Simulation summary

HSE06, as a correction to r2SCAN+rVV10 run on BaSr15O16 (space group Im-3m), (100) surface finished: ionisation energy calculated with HSE06 = 4.41 eV, E_vac − E_CBM (HSE06, most stable face) = -0.13 eV
the study of doping limits (r2SCAN+rVV10, against HSE06's band edges) run on potassium metathioborate (KBS2) (space group R-3c, No. 167) finished: n-type pinning energy below the CBM = 0.77 eV
optB86b-vdW run on InSbTe4 (space group C2/m, No. 12) finished: atomic volume = 31 Å³/atom
r2SCAN meta-GGA run on CaAg2Al3 (space group P6/mmm, No. 191) finished: atomic volume = 19 Å³/atom
BEEF-vdW, on RPBE's structures run on ScRh2Sb(110) (space group Fm-3m, No. 225), slab: large finished: O adsorption energy (BEEF-vdW) = -0.92 eV
r2SCAN+rVV10 run on Ge2TeS (space group P21/m, No. 11) finished: magnetic moment = 0.0 Bohr magnetons per atom
r2SCAN+rVV10 run on CuHg2AlTe4 (space group Pmn21, No. 31) finished: shallow-donor binding energy in the hydrogenic effective-mass approximation = 3.4 meV, orbit radius of a donor electron in the hydrogenic model = 136.5 Å, static relative permittivity ε_r screening a point charge = 15.4
r2SCAN meta-GGA run on La2MoO6(103) (space group I-42m, No. 121) finished: γ_surf = 0.6 J/m2
band alignment (HSE06, as a correction to r2SCAN+rVV10) run on zinc-blende aluminum antimonide(110), against: ZnTe finished: E_CBM − E_CBM(ZnTe) at the HSE06 level = -0.15 eV, valence-band discontinuity ΔE_v seen by holes from ZnTe (HSE06 hybrid functional) = -0.47 eV, barrier height min(Φ_e, Φ_h) from ZnTe at the HSE06 level = -0.47 eV
r2SCAN meta-GGA run on DyCuGe (space group P63mc) finished: atomic volume = 19 Å³/atom
r2SCAN meta-GGA run on Sr2NiGe3 (space group P6/mmm, No. 191) finished: heat of formation = -0.6 eV/atom
r2SCAN meta-GGA run on URhGa(11-21) (space group P-62m, No. 189) finished: γ_surf = 1.4 J/m2
r2SCAN+rVV10 run on CdZnGe2As4 (space group I-4, No. 82) finished: magnetic moment = 0.0 Bohr magnetons per atom
HSEsol run on NaTl7Sn8P8S32 (space group P1, No. 1) finished: magnetic moment = 0.0 Bohr magnetons per atom
r2SCAN meta-GGA run on Y3PdSi2 (space group Pnma, No. 62) finished: atomic volume = 23 Å³/atom
r2SCAN+U run on W2O2(PO4)(P2O7) (space group P21/c, No. 14) finished: maximum atomic magnetic moment μ_max = 0.33 μB, magnetisation μ_0M = 0.00 T, energy change from FM to the most stable non-FM ordering = -8 meV per magnetic atom
r2SCAN+U run on GeVO(PO4) (space group P-1) finished: magnetic moment = 0.0 Bohr magnetons per atom
r2SCAN meta-GGA run on Mo2Fe3Si(11-20) (space group P63/mmc, No. 194) finished: E_vac − E_F = 4.1 eV
the study of adsorption in BEEF-vdW (on RPBE's structures) run on NdZnGa (space group P63mc), (10-12) surface finished: σ_BEEF-vdW(ΔE_ads(H)) = 0.07 eV, BEEF-vdW ensemble spread in ΔE_ads(CO) = 0.19 eV, BEEF-vdW ensemble uncertainty in the adsorption energy difference between H and CO = 0.14 eV
r2SCAN meta-GGA run on HgCd4O5(100) (space group I4/m, No. 87) finished: E_vac − E_F = 4.9 eV
r2SCAN meta-GGA run on KSrBi2(001) (space group P4/mmm, No. 123) finished: γ_surf = 0.3 J/m2
r2SCAN meta-GGA run on barium hexatitanate (BaTi6O13) (space group P-1, No. 2), interstitial silver (Ag_i) (remark: may include the filling of a band) finished: E_b of one added Ag atom = -3.98 eV
HSE06 with spin-orbit coupling run on Ba2GeAs2 (space group P21/c, No. 14) finished: computed band gap E_g = 0.9 eV
r2SCAN meta-GGA run on NbCuGa (space group Amm2, No. 38) finished: heat of formation = -0.3 eV/atom
r2SCAN meta-GGA run on Nb4AlC2 (space group P63/mmc) finished: theoretical density = 6.98 g/cc, energy relative to the most stable decomposition products = -5 meV/atom, energy of cohesion = 6.97 eV/atom, D(E_F) = 0.25 per eV per atom
r2SCAN, with HSE06's ε∞ run on Ca3Mn2O7 (space group Cmc21) finished: static k value = 25
r2SCAN meta-GGA run on Fe3Ni6Ga (space group P21/m, No. 11) finished: surface energy of the most stable facet and termination = 1.76 J/m2, work function of the most stable termination of the lowest-energy surface = 4.30 eV
optB86b-vdW run on Bi3Te4 (space group R-3m) finished: barrier height for layer gliding = 7.60 meV Å⁻², interlayer sliding barrier (at the harder gap if there are two) = 7.60 meV Å⁻²
r2SCAN meta-GGA run on TiIrSi (space group Pnma), dilute Nb solute finished: Nb solution enthalpy = -1.30 eV, ΔH_sol(Nb) at saturation = 0.03 eV, ΔV per Nb atom = 1.2 Å^3
r2SCAN meta-GGA run on SnSb4Se8 (space group F-43m, No. 216) finished: ε_∞ (r2SCAN) = 11.59
r2SCAN meta-GGA run on L12 TiIr3 (space group Pm-3m) finished: heat of formation = -0.8 eV/atom
r2SCAN meta-GGA run on Y2Ir2Ge(101) (space group C2/c, No. 15) finished: E_vac − E_F = 3.6 eV